Relaxed structures from a DFT study of these cases:
- the reaction Zr* + CH3CN(g) → Zr(CH3CN)* at the added Zr atom (originally bonded to 6 F) on β-ZrF4(100) with one added ZrF4 unit
- the reaction Zr(CH3CN)* + 4 F* → ZrF4(CH3CN)(g) at the added Zr atom (originally bonded to 6 F) on β-ZrF4(100) with one added ZrF4 unit
- the reaction Zr* + 4 F* → ZrF4(g) at the added Zr atom (originally bonded to 6 F) on β-ZrF4(100) with one added ZrF4 unit
- the reaction Zr* + 4 F* + CH3CN(g) → ZrF4(CH3CN)(g) at the added Zr atom (originally bonded to 6 F) on β-ZrF4(100) with one added ZrF4 unit
- the etch reaction ZrF4(s) + CH3CN(g) → ZrF4(CH3CN)(g) of bulk ZrF4 (C2/c)
- the added Zr atom (originally bonded to 6 F) carrying 1 CH3CN on β-ZrF4(100) with one added ZrF4 unit

They can include metastable forms and reference structures, such as a clean host or a free molecule. Learned potentials proposed many of the starting structures, and made any amorphous part.

A slab (C2F132H3NZr33), relaxed in r2SCAN+rVV10 with the first 54 atoms held:
171
Lattice="12.5928 0 0 3.1541 12.1914 0 0 0 35" pbc="T T F"
F 8.293 0.229 6.013
F 3.203 1.425 6
F 3.574 6.325 6.014
F 11.076 7.521 6
F 10.513 4.226 6.604
F 6.764 6.041 6.618
F 5.794 10.322 6.604
F 14.638 12.137 6.617
F 1.495 4.386 6.896
F 9.369 10.482 6.896
F 5.878 0.895 7.079
F 13.751 6.991 7.079
F 4.005 3.724 7.285
F 11.879 9.819 7.285
Zr 4.113 1.719 7.613
Zr 2.83 5.574 7.57
Zr 11.987 7.815 7.613
Zr 10.704 11.67 7.57
F 10.845 2.102 8.087
F 6.126 8.197 8.088
F 8.74 5.354 8.188
F 4.021 11.45 8.188
F 11.486 5.972 8.32
F 6.767 12.068 8.32
F 4.787 5.819 8.4
F 12.66 11.915 8.4
Zr 11.532 0.152 8.48
Zr 10.416 4.125 8.471
Zr 6.812 6.248 8.48
Zr 5.697 10.221 8.471
F 7.436 0.999 9.049
F 2.662 2.151 9
F 2.717 7.094 9.049
F 10.536 8.247 9.001
F 0.376 1.393 9.327
F 5.309 2.244 9.284
F 8.855 3.015 9.265
F 12.305 3.808 9.312
F 6.688 4.335 9.289
F 8.249 7.488 9.327
F 13.182 8.34 9.285
F 4.135 9.111 9.265
F 7.586 9.904 9.312
F 14.561 10.431 9.289
F 2.225 4.56 9.396
F 10.1 10.656 9.396
F 10.72 0.757 10.428
Zr 7.088 2.545 10.386
Zr 1.327 2.974 10.4
F 10.132 5.055 10.414
F 6.001 6.853 10.428
Zr 2.369 8.641 10.386
Zr 9.201 9.069 10.4
F 5.413 11.15 10.414
F 6.212 0.951 11.433
F 1.82 1.187 11.44
F 14.063 7.054 11.443
F 8.641 1.645 11.49
F 3.083 3.325 11.507
F 8.032 4.053 11.467
F 13.375 4.649 11.519
F 9.704 7.291 11.458
F 3.915 7.736 11.494
F 10.99 9.461 11.452
F 3.311 10.149 11.468
F 8.687 10.742 11.537
F 12.279 2.456 11.562
F 5.631 3.482 11.565
F 7.56 8.557 11.567
F 13.501 9.556 11.559
Zr 4.662 11.49 12.341
F 12.208 0.092 12.381
Zr 10.603 1.462 12.372
F 10.294 3.488 12.394
Zr 9.378 5.385 12.358
F 7.49 6.188 12.366
Zr 5.89 7.56 12.359
F 5.569 9.582 12.389
F 5.088 5.691 12.744
F 6.662 11.801 12.744
F 12.958 11.773 12.749
F 11.389 5.693 12.774
F 4.596 1.79 13.121
F 2.684 5.154 13.098
Zr 13.401 5.973 13.142
Zr 4.311 3.82 13.184
F 12.494 7.889 13.234
Zr 12.157 9.909 13.168
F 10.557 11.295 13.161
Zr 8.676 12.095 13.154
F 10.417 8.925 13.843
F 2.22 7.319 13.942
F 1.519 0.68 13.954
F 6.875 1.299 13.958
F 9.291 1.771 13.985
F 13.109 4.01 13.995
F 8.632 4.29 14.048
F 9.363 6.717 13.983
F 4.587 7.88 13.984
F 14.15 9.754 14.02
F 8.25 10.177 13.982
F 3.936 10.44 14.05
F 11.801 1.876 14.076
F 2.718 2.838 14.121
F 6.197 3.658 14.124
F 7.074 7.947 14.084
F 4.84 0.244 15.11
Zr 0.978 2.315 15.139
F 4.141 4.686 15.094
F 12.783 6.212 15.092
Zr 8.84 8.463 15.084
Zr 3.079 8.802 15.07
F 12.045 10.551 15.108
Zr 7.826 2.695 15.163
F 9.744 10.143 15.975
F 8.14 0.808 16.147
F 10.572 7.723 16.127
F 13.91 8.265 16.103
F 4.913 9.261 16.097
F 0.169 0.65 16.159
F 9.585 2.994 16.213
F 2.569 1.45 16.284
F 6.084 2.243 16.283
F 1.879 3.932 16.258
F 8.205 6.835 16.258
F 3.541 7.087 16.27
F 12.179 3.052 16.474
F 7.473 4.282 16.517
F 7.488 9.199 16.467
F 2.707 10.221 16.554
Zr 4.5 1.147 17.044
F 11.39 5.374 17.037
Zr 12.367 7.196 17.008
F 13.286 11.737 17.032
Zr 3.36 5.15 17.052
Zr 11.169 11.132 17.14
F 5.431 5.505 17.206
F 6.759 11.472 17.186
F 4.068 3.187 17.338
F 12.143 9.32 17.399
F 14.083 6.095 17.459
F 9.325 12.176 17.494
Zr 5.882 9.692 17.834
Zr 15.121 11.831 17.838
Zr 7.367 5.854 17.914
Zr 10.732 3.536 17.966
F 6.322 7.642 18.052
F 4.517 11.402 18.115
F 9.239 5.01 18.198
F 11.66 1.54 18.407
F 9.928 9.816 18.447
F 4.312 1.148 18.938
F 9.337 2.546 18.85
F 3.452 5.206 18.928
F 11.984 7.179 18.851
F 4.417 9.052 18.868
F 11.572 11.805 18.876
F 8.594 7.314 19.024
F 7.283 9.846 19.274
F 11.82 4.076 19.41
F 6.849 5.019 19.527
F 14.668 11.031 19.477
H 7.557 1.612 20.059
Zr 9.11 8.969 20.154
H 5.933 2.057 20.665
C 6.444 0.058 20.836
C 6.815 1.442 20.844
N 9.313 11.135 20.829
F 10.725 8.509 20.995
F 7.919 8.564 21.571
H 7.255 1.699 21.809

A slab (C2F132H3NZr33), relaxed in r2SCAN+rVV10 with the first 54 atoms held:
171
Lattice="12.5928 0 0 3.1541 12.1914 0 0 0 35" pbc="T T F"
F 8.293 0.229 6.013
F 3.203 1.425 6
F 3.574 6.325 6.014
F 11.076 7.521 6
F 10.513 4.226 6.604
F 6.764 6.041 6.618
F 5.794 10.322 6.604
F 14.638 12.137 6.617
F 1.495 4.386 6.896
F 9.369 10.482 6.896
F 5.878 0.895 7.079
F 13.751 6.991 7.079
F 4.005 3.724 7.285
F 11.879 9.819 7.285
Zr 4.113 1.719 7.613
Zr 2.83 5.574 7.57
Zr 11.987 7.815 7.613
Zr 10.704 11.67 7.57
F 10.845 2.102 8.087
F 6.126 8.197 8.088
F 8.74 5.354 8.188
F 4.021 11.45 8.188
F 11.486 5.972 8.32
F 6.767 12.068 8.32
F 4.787 5.819 8.4
F 12.66 11.915 8.4
Zr 11.532 0.152 8.48
Zr 10.416 4.125 8.471
Zr 6.812 6.248 8.48
Zr 5.697 10.221 8.471
F 7.436 0.999 9.049
F 2.662 2.151 9
F 2.717 7.094 9.049
F 10.536 8.247 9.001
F 0.376 1.393 9.327
F 5.309 2.244 9.284
F 8.855 3.015 9.265
F 12.305 3.808 9.312
F 6.688 4.335 9.289
F 8.249 7.488 9.327
F 13.182 8.34 9.285
F 4.135 9.111 9.265
F 7.586 9.904 9.312
F 14.561 10.431 9.289
F 2.225 4.56 9.396
F 10.1 10.656 9.396
F 10.72 0.757 10.428
Zr 7.088 2.545 10.386
Zr 1.327 2.974 10.4
F 10.132 5.055 10.414
F 6.001 6.853 10.428
Zr 2.369 8.641 10.386
Zr 9.201 9.069 10.4
F 5.413 11.15 10.414
F 6.197 0.963 11.447
F 1.822 1.186 11.449
F 11.002 9.466 11.425
F 8.639 1.643 11.484
F 3.1 3.32 11.478
F 5.62 3.486 11.547
F 8.029 4.055 11.463
F 13.385 4.633 11.549
F 14.079 7.063 11.459
F 9.709 7.3 11.459
F 3.931 7.747 11.509
F 13.501 9.581 11.534
F 3.315 10.144 11.478
F 8.687 10.743 11.536
F 12.285 2.449 11.563
F 7.562 8.555 11.573
Zr 9.386 5.395 12.344
Zr 4.665 11.483 12.346
F 12.213 0.087 12.383
Zr 10.609 1.466 12.362
F 10.303 3.492 12.371
F 7.494 6.192 12.366
Zr 5.898 7.56 12.375
F 5.583 9.585 12.405
F 6.668 11.811 12.746
F 12.965 11.782 12.734
F 5.082 5.697 12.761
F 11.388 5.702 12.753
F 2.675 5.15 13.101
Zr 12.168 9.914 13.136
F 10.563 11.299 13.132
F 4.604 1.789 13.175
Zr 4.296 3.813 13.152
Zr 13.385 5.98 13.187
F 12.502 7.902 13.198
Zr 8.678 12.083 13.169
F 10.427 8.94 13.803
F 1.513 0.642 13.967
F 6.881 1.289 13.958
F 9.298 1.793 13.959
F 2.654 2.817 14.034
F 8.652 4.317 14.008
F 9.372 6.721 13.999
F 2.231 7.306 13.959
F 4.612 7.897 14.022
F 14.161 9.736 13.998
F 8.248 10.158 13.968
F 11.808 1.871 14.076
F 6.217 3.675 14.056
F 13.088 4.038 14.054
F 7.101 7.923 14.12
F 3.957 10.42 14.082
Zr 0.983 2.297 15.13
Zr 7.826 2.735 15.103
F 4.115 4.598 15.078
F 12.703 6.27 15.095
Zr 8.895 8.468 15.092
Zr 3.071 8.794 15.086
F 12.088 10.63 15.061
F 4.872 0.196 15.155
F 9.787 10.224 15.894
F 8.181 0.911 16.111
F 10.651 7.809 16.076
F 13.897 8.252 16.094
F 0.218 0.668 16.188
F 2.66 1.367 16.243
F 6.07 2.301 16.235
F 9.578 3.091 16.163
F 1.914 3.766 16.284
F 3.536 7.068 16.258
F 4.864 9.242 16.263
F 7.457 4.353 16.382
F 8.312 6.899 16.404
F 12.147 3.076 16.466
F 7.547 9.242 16.489
F 15.233 10.235 16.532
F 13.338 11.878 16.926
Zr 3.336 5.118 17.016
Zr 11.236 11.226 17.031
Zr 4.554 1.174 17.07
F 5.397 5.478 17.091
F 14.063 5.937 17.229
Zr 12.406 7.273 17.165
F 11.473 5.447 17.293
F 4.072 3.184 17.4
F 12.181 9.435 17.356
F 6.268 0.071 17.468
F 6.884 11.463 17.464
Zr 15.12 11.84 17.827
Zr 7.279 5.773 17.876
F 6.243 7.597 17.941
Zr 5.966 9.677 17.901
Zr 10.709 3.519 17.96
F 4.496 11.291 18.037
F 9.176 4.963 18.169
F 9.966 9.953 18.302
F 11.719 1.548 18.428
F 9.312 2.443 18.725
F 10.7 7.555 18.668
F 13.205 7.591 18.849
F 11.685 11.791 18.806
F 3.456 5.314 18.884
F 4.467 1.217 18.977
F 6.703 4.696 19.32
F 7.55 9.52 19.286
F 8.22 7.035 19.358
F 4.899 9.227 19.397
F 11.617 4.011 19.546
F 14.661 11.016 19.454
Zr 9.405 8.658 19.715
H 7.654 1.299 20.202
H 6.011 1.619 20.817
N 9.537 10.712 20.765
C 9.775 11.834 20.861
C 6.923 1.04 20.973
F 9.999 8.093 21.41
H 7.341 1.251 21.957

A slab (C2F132H3NZr33), relaxed in r2SCAN+rVV10 with the first 54 atoms held:
171
Lattice="12.5928 0 0 3.1541 12.1914 0 0 0 35" pbc="T T F"
F 8.293 0.229 6.013
F 3.203 1.425 6
F 3.574 6.325 6.014
F 11.076 7.521 6
F 10.513 4.226 6.604
F 6.764 6.041 6.618
F 5.794 10.322 6.604
F 14.638 12.137 6.617
F 1.495 4.386 6.896
F 9.369 10.482 6.896
F 5.878 0.895 7.079
F 13.751 6.991 7.079
F 4.005 3.724 7.285
F 11.879 9.819 7.285
Zr 4.113 1.719 7.613
Zr 2.83 5.574 7.57
Zr 11.987 7.815 7.613
Zr 10.704 11.67 7.57
F 10.845 2.102 8.087
F 6.126 8.197 8.088
F 8.74 5.354 8.188
F 4.021 11.45 8.188
F 11.486 5.972 8.32
F 6.767 12.068 8.32
F 4.787 5.819 8.4
F 12.66 11.915 8.4
Zr 11.532 0.152 8.48
Zr 10.416 4.125 8.471
Zr 6.812 6.248 8.48
Zr 5.697 10.221 8.471
F 7.436 0.999 9.049
F 2.662 2.151 9
F 2.717 7.094 9.049
F 10.536 8.247 9.001
F 0.376 1.393 9.327
F 5.309 2.244 9.284
F 8.855 3.015 9.265
F 12.305 3.808 9.312
F 6.688 4.335 9.289
F 8.249 7.488 9.327
F 13.182 8.34 9.285
F 4.135 9.111 9.265
F 7.586 9.904 9.312
F 14.561 10.431 9.289
F 2.225 4.56 9.396
F 10.1 10.656 9.396
F 10.72 0.757 10.428
Zr 7.088 2.545 10.386
Zr 1.327 2.974 10.4
F 10.132 5.055 10.414
F 6.001 6.853 10.428
Zr 2.369 8.641 10.386
Zr 9.201 9.069 10.4
F 5.413 11.15 10.414
F 6.21 0.953 11.432
F 1.825 1.186 11.442
F 14.063 7.051 11.44
F 8.641 1.646 11.488
F 3.087 3.329 11.5
F 8.03 4.055 11.463
F 13.379 4.647 11.522
F 9.7 7.291 11.453
F 3.913 7.737 11.501
F 10.983 9.451 11.468
F 3.309 10.149 11.472
F 8.68 10.738 11.543
F 12.281 2.456 11.564
F 5.629 3.486 11.561
F 7.556 8.557 11.557
F 13.501 9.555 11.561
Zr 4.664 11.489 12.343
F 12.212 0.092 12.384
Zr 10.604 1.463 12.372
F 10.294 3.489 12.394
Zr 9.378 5.386 12.354
F 7.488 6.189 12.371
Zr 5.891 7.56 12.36
F 5.565 9.581 12.385
F 12.965 11.773 12.74
F 5.085 5.694 12.756
F 11.392 5.693 12.762
F 6.664 11.788 12.761
F 4.595 1.789 13.12
F 2.683 5.155 13.105
Zr 13.399 5.974 13.142
F 10.56 11.298 13.138
Zr 4.309 3.817 13.178
F 12.497 7.891 13.23
Zr 12.16 9.917 13.174
Zr 8.679 12.097 13.157
F 2.222 7.324 13.932
F 10.452 8.934 13.903
F 1.518 0.671 13.956
F 6.88 1.296 13.959
F 9.29 1.766 13.979
F 13.102 4.016 14.002
F 8.624 4.301 14.036
F 9.381 6.731 13.967
F 4.601 7.888 14.003
F 14.141 9.755 14.034
F 8.296 10.184 14.015
F 11.802 1.876 14.077
F 2.701 2.835 14.091
F 6.198 3.656 14.114
F 7.087 7.976 14.061
F 3.947 10.428 14.065
F 4.853 0.241 15.112
Zr 0.98 2.314 15.134
F 4.135 4.651 15.101
F 12.766 6.214 15.093
Zr 8.848 8.453 15.097
Zr 3.077 8.797 15.071
F 12.03 10.615 15.097
Zr 7.827 2.701 15.16
F 13.923 8.236 16.112
F 9.755 10.075 16.09
F 0.183 0.648 16.156
F 8.135 0.844 16.167
F 9.61 3.043 16.157
F 8.135 6.79 16.169
F 10.536 7.663 16.172
F 4.849 9.224 16.202
F 2.59 1.456 16.267
F 6.061 2.248 16.277
F 1.887 3.916 16.256
F 3.534 7.052 16.251
F 12.186 3.049 16.483
F 7.473 4.255 16.518
F 7.475 9.167 16.464
F 2.655 10.232 16.528
Zr 12.368 7.194 17.014
F 13.292 11.802 17.002
Zr 4.503 1.138 17.061
Zr 3.369 5.134 17.05
F 11.392 5.38 17.107
F 6.756 11.45 17.144
F 5.438 5.471 17.166
Zr 11.191 11.169 17.156
F 12.145 9.331 17.335
F 4.055 3.188 17.408
F 14.083 6.064 17.454
F 9.328 12.15 17.505
Zr 15.114 11.838 17.824
Zr 7.371 5.861 17.873
Zr 5.921 9.699 17.867
Zr 10.721 3.502 17.966
F 6.241 7.628 18.011
F 4.496 11.335 18.066
F 9.192 4.942 18.234
F 11.735 1.535 18.442
F 10.066 9.783 18.63
F 9.34 2.421 18.716
F 8.594 7.342 18.786
F 4.21 1.076 18.924
F 3.509 5.345 18.93
F 12.092 7.25 18.876
F 11.63 11.772 18.888
F 7.418 9.852 19.202
F 4.718 9.164 19.263
F 14.673 10.936 19.417
F 11.726 4.045 19.471
F 6.773 5.238 19.568
Zr 9.133 8.898 20.161
H 4.335 7.173 20.662
F 10.342 7.774 21.067
N 7.298 7.939 21.169
C 6.264 7.458 21.319
F 9.061 10.324 21.395
H 5.081 5.769 21.452
C 4.976 6.854 21.486
H 4.537 7.167 22.433

A slab (C2F132H3NZr33), relaxed in r2SCAN+rVV10 with the first 54 atoms held:
171
Lattice="12.5928 0 0 3.1541 12.1914 0 0 0 35" pbc="T T F"
F 8.293 0.229 6.013
F 3.203 1.425 6
F 3.574 6.325 6.014
F 11.076 7.521 6
F 10.513 4.226 6.604
F 6.764 6.041 6.618
F 5.794 10.322 6.604
F 14.638 12.137 6.617
F 1.495 4.386 6.896
F 9.369 10.482 6.896
F 5.878 0.895 7.079
F 13.751 6.991 7.079
F 4.005 3.724 7.285
F 11.879 9.819 7.285
Zr 4.113 1.719 7.613
Zr 2.83 5.574 7.57
Zr 11.987 7.815 7.613
Zr 10.704 11.67 7.57
F 10.845 2.102 8.087
F 6.126 8.197 8.088
F 8.74 5.354 8.188
F 4.021 11.45 8.188
F 11.486 5.972 8.32
F 6.767 12.068 8.32
F 4.787 5.819 8.4
F 12.66 11.915 8.4
Zr 11.532 0.152 8.48
Zr 10.416 4.125 8.471
Zr 6.812 6.248 8.48
Zr 5.697 10.221 8.471
F 7.436 0.999 9.049
F 2.662 2.151 9
F 2.717 7.094 9.049
F 10.536 8.247 9.001
F 0.376 1.393 9.327
F 5.309 2.244 9.284
F 8.855 3.015 9.265
F 12.305 3.808 9.312
F 6.688 4.335 9.289
F 8.249 7.488 9.327
F 13.182 8.34 9.285
F 4.135 9.111 9.265
F 7.586 9.904 9.312
F 14.561 10.431 9.289
F 2.225 4.56 9.396
F 10.1 10.656 9.396
F 10.72 0.757 10.428
Zr 7.088 2.545 10.386
Zr 1.327 2.974 10.4
F 10.132 5.055 10.414
F 6.001 6.853 10.428
Zr 2.369 8.641 10.386
Zr 9.201 9.069 10.4
F 5.413 11.15 10.414
F 14.073 7.05 11.432
F 9.706 7.297 11.447
F 11 9.426 11.44
F 6.196 0.983 11.463
F 1.841 1.195 11.457
F 8.641 1.627 11.483
F 3.101 3.361 11.485
F 5.615 3.498 11.544
F 8.036 4.029 11.47
F 3.926 7.742 11.511
F 3.319 10.142 11.476
F 8.667 10.743 11.529
F 12.288 2.456 11.565
F 13.414 4.631 11.569
F 7.551 8.557 11.553
F 13.511 9.584 11.559
Zr 9.383 5.386 12.334
F 7.491 6.171 12.314
Zr 4.671 11.486 12.35
F 12.228 0.099 12.357
Zr 10.608 1.469 12.363
F 10.301 3.485 12.369
Zr 5.893 7.558 12.369
F 5.582 9.594 12.413
F 5.084 5.701 12.81
F 11.393 5.683 12.761
F 6.675 11.806 12.774
F 13.001 11.786 12.765
F 10.591 11.321 12.989
Zr 12.161 9.929 13.131
F 4.628 1.793 13.201
Zr 4.302 3.805 13.167
F 2.682 5.177 13.214
Zr 13.391 5.998 13.183
F 12.461 7.895 13.152
Zr 8.695 12.085 13.172
F 9.383 6.746 13.935
F 2.22 7.431 13.859
F 10.499 9.015 13.947
F 1.492 0.611 13.992
F 9.287 1.799 13.967
F 2.606 2.799 13.96
F 6.276 3.629 14.025
F 8.666 4.342 14.023
F 4.639 7.944 14.046
F 7.132 7.899 14.03
F 8.373 10.176 14.005
F 6.909 1.204 14.074
F 11.799 1.855 14.086
F 13.05 4.052 14.069
F 14.008 9.76 14.13
F 3.889 10.406 14.071
F 4.869 0.194 15.145
Zr 0.975 2.308 15.127
Zr 7.848 2.754 15.148
F 4.187 4.437 15.122
F 12.784 6.316 15.109
Zr 8.882 8.394 15.104
Zr 3.066 8.797 15.114
F 11.908 10.881 15.065
F 10.631 7.621 15.997
F 9.64 3.147 16.125
F 3.542 6.93 16.097
F 0.206 0.677 16.242
F 2.648 1.418 16.209
F 1.935 3.794 16.227
F 14.034 8.206 16.203
F 7.298 9.185 16.189
F 9.698 9.998 16.233
F 8.266 0.969 16.268
F 6.071 2.303 16.258
F 8.237 6.874 16.352
F 15.053 10.418 16.42
F 12.179 3.07 16.507
F 7.48 4.327 16.452
F 4.646 9.195 16.478
Zr 3.359 5.104 17.039
Zr 11.174 11.202 16.995
Zr 4.53 1.185 17.051
F 5.419 5.468 17.134
F 12.134 9.397 17.064
Zr 12.398 7.253 17.167
F 6.825 11.471 17.238
F 11.495 5.425 17.346
F 14.065 5.898 17.297
F 6.27 0.038 17.429
F 4.047 3.172 17.483
F 13.095 11.772 17.621
Zr 6.121 9.678 17.899
Zr 15.164 11.81 17.888
Zr 10.714 3.494 17.982
Zr 7.311 5.807 17.965
F 6.18 7.614 17.988
F 4.491 11.195 18.081
F 9.183 4.904 18.225
F 11.77 1.507 18.473
F 10.793 7.723 18.519
F 9.34 2.324 18.626
F 8.053 9.564 18.634
F 13.318 7.731 18.775
F 10.658 10.473 18.79
F 4.364 1.079 18.925
F 3.472 5.403 18.897
F 8.323 7.136 19.164
F 6.683 4.817 19.434
F 14.862 10.933 19.544
F 11.61 3.953 19.584
F 5.581 9.517 19.704
Zr 9.597 8.74 19.936
H 14.707 8.357 20.78
N 11.687 9.039 20.839
F 9.012 10.185 21.01
C 12.777 8.94 21.183
F 9.533 7.517 21.374
C 14.14 8.788 21.606
H 14.562 9.759 21.863
H 14.182 8.122 22.468
